Calculated properties

Crystal  Symmetry  System  Theory  Remark  Result
CH₂⁺ + OH⁻ channel in the electron-impact ion-pair dissociation of gas-phase CH₂OH  -  parent molecule: hydroxymethyl radical  ωB97M-V//ωB97X-D3(BJ)  not checked against measurements  thermochemical reaction threshold ΔE(0 K) 13.13 eV
a free-standing (101) film of 3 cation layers cut from tetragonal (P42/nmc) HfO2  -  indexed on a 3.6 × 3.6 × 5.2 Å cell, in-plane lattice relaxed, with areas as cut, bare  PBEsol on r²SCAN+rVV10 geometries  not checked against measurements; the film left that phase as it relaxed, and what it became depends on the search  surface excess energy per unit area relative to the parent crystal, averaged over both sides 0.961 J/m^2; energy measured from that of the bulk P21/c monoclinic structure 581.5 meV per cation; absolute difference in E_vac between the top and bottom surfaces 0.00 eV
pristine CoSi₂(111) terminated by a complete Si–Co–Si triple layer  -  O atom (bonded to C, and to Si of the surface) of intact adsorbed Mo(CO)6, θ = 0.91 nm⁻²  r²SCAN+rVV10  at best metastable, as a reacted form is lower  internuclear distance of the oxygen-carbon bond 1.28 Å; length of the O-Si bond to the substrate 1.80 Å; vertical distance above the highest heavy atom of the adsorbate-free surface 1.7 Å
amorphous InGaZnO₄ generated with a cooling rate of 3 K/ps  -  O atom (of a hydroxyl; neighbours Zn at 1.97 Å (which has 4 O), Zn at 1.99 Å (5 O); H at 0.972 Å; 0.97 Å from the defect) at interstitial H (charge +1; as a hydroxyl; nearest metals Zn at 2.4 Å, Zn at 2.5 Å, In at 2.7 Å, Ga at 2.7 Å and Zn at 2.8 Å), 1 eV line broadening, absolute energy scale set by the measured peak of ZnO  r²SCAN with half a core hole  not checked against measurements; a learned potential made the glass; includes a lasting rearrangement of the glass  O K-edge XAS peak cross-section (1st of 3 peaks) 1.28 Mb; absolute height of the 2nd of 3 peaks in the oxygen K-edge absorption spectrum 0.79 Mb; O K-edge XANES peak cross-section (peak 3 of 3) 0.62 Mb
polar orthorhombic (Pca21) ZrO2 with Ti on 3.12% of the cation sites  -  stress-free, one quasi-random Zr31TiO64 cell, uniform polarization reversal with the polar and spacer layers swapping roles  PBEsol  not checked against measurements  ΔE(reversed − initial), same dopant site occupancy 0.0 meV per formula unit; P_s along c (ΔP/2) 54.1 μC/cm²
GeSi3  P-4m2  Cr on Si's site, an ordered alloy, on the 2g site with 2 Si + 2 Ge neighbours at a mean 2.38 Å  HSE06  this method missed its lab check on levels  ZPL for capture of a valence-band hole (initial charge state -1) 0.74 eV; reorganization energy for hole capture by the q = -1 defect 0.15 eV; average phonon energy ⟨ħω⟩ for hole trapping at a defect of charge -1 27 meV; lower bound on the Huang–Rhys factor S for hole capture in charge state -1 5.7; classical activation energy for non-radiative capture of a hole by the defect with charge -1 0.57 eV; emission peak energy for radiative hole capture in charge state -1 0.59 eV
gaseous TeH  -  name: tellurium monohydride  ωB97M-V//ωB97X-D3(BJ)  not checked against measurements  vertical IE 9.07 eV; adiabatic ionization energy (AIE) 9.07 eV; EA_v 1.96 eV; vertical detachment energy of the anion 1.96 eV
the aqueous oxidation of the Si-H bond of Si(OH)-H on an edge of a ten-atom cage cut from silicon and capped with H, as on a (100) face (a cluster model of silicon) by peracetic acid  -  3 further explicit waters, etchant at 1 mol/L, multistep oxidation  B3LYP-D4/C-PCM  this method missed its lab check  G(top) − G(bottom) at 25 °C for the two points that set the ωB97M-V barrier 85.5 kJ/mol
cubic SiC (3C, F-43m) with 3.7% of the carbon atoms replaced by nitrogen (1.8×10²¹ cm⁻³)  -  without spin-orbit coupling, periodic arrangement of neutral dopant atoms, undoped bulk r2SCAN cell dimensions  HSE06 on r²SCAN geometries  this method missed its lab check  computed doping-induced band gap change between the host-like band edges -0.059 eV
a-In–Ga–Zn–O with cation ratio In:Ga:Zn = 1:1:4  -  Zn atom (neighbours O at 1.90, 1.92 and 1.94 Å; nearest metal Zn at 2.91 Å; 2.16 Å from the defect) at an O vacancy (charge +1; the missing O was bonded to 1 In, 1 Ga and 1 Zn; nearest metals In at 1.9 Å, Zn at 2.2 Å, Ga at 2.8 Å, Zn at 3.1 Å and Zn at 3.3 Å)  r2SCAN  not checked against measurements; a learned potential made the glass; it may ionize in a larger cell; the isotropic part lacks core polarization; this form is never the stable one in HSE06  ⁶⁷Zn Fermi contact coupling constant 32.0 MHz; ⁶⁷Zn HFC tensor principal value of least magnitude 29.9 MHz; ⁶⁷Zn hyperfine tensor eigenvalue of second-largest magnitude 31.2 MHz; zinc-67 principal hyperfine parameter A of largest magnitude 34.9 MHz
bare (100) face of TiN  -  reaction Mo(NtBu)2(NMe2)2 → Mo(NtBu)2(NMe2)* + NMe2* (Mo(NtBu)2(NMe2)2 = bis(tert-butylimido)bis(dimethylamido)molybdenum) at a full inhibitor layer of bis(dimethylamino)dimethylsilane (bound by SiMe2(NMe2)2 → SiC4H12N* + C2H6N*; 1.1 per nm²), supercell area 1.78 nm², p_gas = 10 Pa  transition-state theory on rev-vdW-DF2//r²SCAN+rVV10  not checked against measurements; with estimated vibrations  Arrhenius activation energy of the reaction from the adsorbed state at 250 °C 1.51 eV; common logarithm of the forward reaction rate coefficient (per second, from the adsorbed state) at 250 °C -5.9; log10 of forward reaction events per site per second at 250 °C, disregarding the reverse reaction -15.8
prereaction complex for the ligand exchange SiCl(CH₃)₃(g) + AlH₃(g) → SiHCl(CH₃)₂(g) + AlH₂(CH₃)(g)  -  S = 0  ωB97X-D3(BJ)  -  entropy change from the isolated reactants at 298 K and 1 bar -124.8 J/(mol K); length of the extra chlorine-aluminum bond connecting the two reaction partners 2.48 Å; Cl-Al Mayer bond order (extra bond between the reactants) 0.39; Hirshfeld charge of the first reactant fragment 0.27 e
amorphous Al₂O₃ surface at a coverage of 7.2 OH per nm²  -  F atom (bonded to Al of the surface) of reacted MoF6 (split into F5MoO (with O from the slab, with no bond to the surface) and F (on Al)), θ = 0.90 nm⁻²  r²SCAN ΔSCF on r²SCAN+rVV10 geometries  not checked against measurements; one small patch, and a learned potential made the glass; the surface is metastable, as it has a lower form; includes a rearrangement of the slab; other products may be lower  F 1s XPS chemical shift referenced to the F atom bonded to Mo in the free MoF₆ molecule -3.46 eV; F 1s binding-energy shift excluding final-state relaxation, relative to F bound to Mo in gaseous MoF₆ -3.82 eV; F 1s final-state shift (screening part only) vs. Mo-bonded F in MoF₆(g) 0.36 eV
reaction Al(CH3CH(CH3)O)(N(CH3)2)2* → Al(N(CH3)2)2* + CH3CH(CH3)O* on Al-terminated Al3Ti(110)  -  -  r²SCAN+rVV10//rev-vdW-DF2  this method puts whole depositions too far uphill  surface reaction energy ΔE, each adsorbate in its own cell 0.05 eV
gas-phase formation of Rh(HCOO)(CO)₂ and CH₃CHCH₂ from Rh(CH₂CHCH₂)(CO)₂ and HCOOH by protonolysis  -  -  transition-state theory with Eckart tunneling on PW6B95-D3(BJ)//ωB97X-D3(BJ)  the same calculation in ωB97M-V missed its lab check on rates; part of the path wasn't followed, so the barrier may be higher  log10 of the high-pressure-limit rate constant (cm³ molecule⁻¹ s⁻¹) at 100 °C -24.5; log10 of the high-pressure-limit rate constant (cm³ molecule⁻¹ s⁻¹) at 200 °C -22.6; log10 of the high-pressure-limit rate constant (cm³ molecule⁻¹ s⁻¹) at 300 °C -21.2; log10 of the high-pressure-limit rate constant (cm³ molecule⁻¹ s⁻¹) at 400 °C -20.3
the aqueous equilibrium [SnF(H2O)5]³⁺ + F⁻ ⇌ [SnF2(H2O)4]²⁺ + H2O  -  -  r²SCAN-D4/SMD//B3LYP-D4 with no outer waters  the same calculation in ωB97M-V/SMD missed its lab check; the method's mean absolute error on like measurements is 8.8 log units  log K for binding at 25 °C 30.6
the gas-phase dissociative electron attachment e⁻ + CoH2 → CoH⁻ + H  -  -  r²SCAN-D4//ωB97X-D3(BJ)  not checked against measurements; a ground state's spin is unsure  thermochemical reaction threshold ΔE(0 K) 1.50 eV
adsorbate-free Cu(111) surface  -  ordered monolayer of the carboxylic acid C7H6O2 (R-COOH → RCOO* + ½ H2, R = phenyl), molecules packed at 5.21 per nm², 2 to a cell  rev-vdW-DF2  this kind of calculation missed its lab check; such tilts were far too large  average tilt of the tails away from the perpendicular to the surface 6 degrees
NH₂/H-terminated GaN(101̄0), with one NH₂ per surface Ga and one H per surface N  -  reaction N-GaMe2* + H → N-GaMe(CH2)* + H2 (hydrogen abstraction by a radical; following N-H* + GaMe3 → N-GaMe2* + CH4; the grafted Ga is bonded to one N and one NH2 of the surface), surface cell area 0.99 nm²  transition-state theory on RPBE//r²SCAN+rVV10  not checked against measurements  common logarithm of the barrier-crossing frequency per free site, in s⁻¹, from the gas at 1 Torr and 100 °C 3.1; common logarithm of the barrier-crossing frequency per free site, in s⁻¹, from the gas at 1 Torr and 200 °C 3.5; common logarithm of the barrier-crossing frequency per free site, in s⁻¹, from the gas at 1 Torr and 300 °C 3.8; common logarithm of the barrier-crossing frequency per free site, in s⁻¹, from the gas at 1 Torr and 400 °C 4.0
short-circuited W(110)/Pca2_1-Hf₀.₅Zr₀.₅O₂(001)/W(110) heterostructure  -  8 cation planes thick, ordered alloy, bcc W strained to fit the film, abrupt single-domain model, polarization counted from cubic fluorite, with 1/6 O removed for each outermost cation at its top interface, polarized away from the top interface  PBEsol on r²SCAN+rVV10 geometries  not checked against measurements  top-contact Schottky barrier for electrons minus that of the stoichiometric contact -0.05 eV
AlHCl₂(ads) → AlHCl(ads) + Cl(ads) on the Rh(111) surface  -  -  harmonic transition-state theory on r²SCAN+rVV10//rev-vdW-DF2  the same calculation in rev-vdW-DF2 missed its lab check on barriers; a bond is so stretched that an adsorbate may be little more than its pieces; the slab's lower magnetic state isn't used  log10 k_b (s⁻¹ per site, unit coverages) at 300 °C 9.2
gaseous Ru(dmae)2  -  name: bis(2-dimethylaminoethoxo)ruthenium  PBE0-D3(BJ)//ωB97X-D3(BJ)  the singlet is spin-contaminated, so the true gap may differ much; a ground state's spin is unsure  electronic energy of the singlet state with respect to the triplet state 0.11 eV
Ru(0001) with 4.0 F per nm² on its terrace  -  etch step *RuF4 + *F → RuF5(g) (the Ru is an adatom, and takes F from the terrace), 1.01 nm² cell  r²SCAN+rVV10  its electronic state is in doubt  QTAIM charge of the reacting F atom in the transition state -0.66 e
planar-constrained hexagonal h-AlN with 8.33% of the cations replaced by B  -  wz (0001) in-plane lattice, ε_∥ = -3%, 1 SQS, Al₄₄B₄N₄₈  HSE06 on r²SCAN+rVV10 geometries  not checked against measurements  valence-band maximum (VBM) position vs. that of the WZ film, with energies lined up at the anions 0.67 eV; CBM relative to the wurtzite film's CBM (anion-aligned) -0.33 eV
amorphous In-Ga-Zn oxide (In:Ga:Zn = 10:1:1)  -  O atom (bonded to 3 In and 1 Zn at 2.08 to 2.52 Å), defect-free, quenched sample 3  r²SCAN with semicore states  such values missed their lab check; a learned potential made the glass  oxygen-17 quadrupolar coupling C_Q -2.58 MHz
reaction H2* → 2 H* on Mo(110) precovered with 1.1 PhEt per nm²  -  1.75 nm² cell, PhEt: ethylbenzene  rev-vdW-DF2  this method missed its lab check on clean surfaces' barriers; it may split as it lands  activation energy from the adsorbed reactant 0.06 eV
Al₃Ni₅  Cmmm  point defect Al_Ni, D_2h site of multiplicity 2, lattice parameter a smaller than b  PBEsol + dilute-defect thermodynamics  not checked against measurements  effective defect formation energy E_f,eff from the local Arrhenius slope of concentration at 300 °C, stoichiometric compound 0.44 eV; apparent defect formation energy at 300 °C, 0.2 at.% excess Al 0.00 eV; apparent defect formation energy at 300 °C, 0.2 at.% excess Ni 0.88 eV
gaseous PbF4  -  name: lead tetrafluoride  ωB97M-V//ωB97X-D3(BJ)  -  E(cation, optimized) − E(cation, neutral geometry) -1.31 eV; energy change of the anion on relaxation from the neutral geometry -0.74 eV
rhodium aluminide  Pm3̄m  free-standing [111] NW (diameter 1.55 nm), 74 atoms per unit cell, composition Al₃₇Rh₃₇  PBEsol on rescaled r²SCAN geometries  not checked against measurements  formation energy per atom relative to the parent bulk crystal at 0 K 0.495 eV per atom; excess energy per unit nominal surface area at 0 K 2.34 J/m^2
monoclinic gallium sesquioxide  -  N_O–N_O, charge +1, spin 1/2, on the O site with 3 Ga at a mean 1.87 Å and the O site with 3 Ga at a mean 1.87 Å, about C2h symmetry, nucleus: O with 3 Ga at 1.84 to 1.95 Å, 3.18 Å from the atom with the most spin, mean of 4 alike  DD-PBE0 on HSE06 geometries  this charge is never the stable one  ¹⁷O A_iso -1.58 MHz; anisotropic part b of the ¹⁷O hyperfine interaction (A∥ = a_iso + 2b) -2.63 MHz; ¹⁷O nuclear quadrupole coupling e²Qq/h 5.33 MHz; local spin population from Voronoi analysis 0.014 electrons
gas-phase formation of Sn(NH₂NH)Cl₃ and HCl from SnCl₄ and N₂H₄ by protonolysis  -  -  CCSD(T)//ωB97X-D3(BJ)  -  Δ_rH(298 K) 59.7 kJ/mol
a-In–Ga–Zn–O with cation ratio In:Ga:Zn = 4:1:1  -  O atom (neighbours Ga at 1.85 Å (which has 5 O), In at 2.05 Å (5 O), In at 2.05 Å (4 O)), pristine, quenched model 2, 1 eV broadening, energies calibrated against the measured ZnO peak  r²SCAN with a full core hole  such values missed their lab check; a learned potential made the glass  onset energy of the oxygen K-edge NEXAFS spectrum at the 0.25 Mb level 532.35 eV; spectral centroid E_c of the oxygen K-edge absorption in the range 528 to 548 eV 538.42 eV; photon energy of the 1st of 2 absorption maxima at the oxygen K edge 534.8 eV; energy of the 2nd of 2 maxima in the oxygen K-edge X-ray absorption spectrum 537.4 eV